DFT results

When orthorhombic NbTa2CaO6 (space group Immm) is calculated with r2SCAN, the centre of the filled O p states is -6.51 eV.

When trigonal Nb6Si2O11 (space group P-3m1) is calculated with r2SCAN, the centre of the filled O p states is -6.75 eV.

We ran PBEsol on trigonal Nb7Si2O11 (space group P-3m1) and found that its centre of the filled O p states is -7.19 eV.

We ran r2SCAN on WReO4 (space group P2/c) and found that its centre of the filled O p states is -5.83 eV.

When ScRe2O6 (space group P21/c) is calculated with r2SCAN, the centre of the filled O p states is -5.54 eV.